Simulation summary

When a B substitutional on Si (B_Si) in Si2CN4 (Aea2) is calculated with DD-RSH-CAM (remark: a lower state may be missing; this method missed its lab check on levels), the classical ΔEb for nonradiative electron capture at charge 0 is 2.83 eV.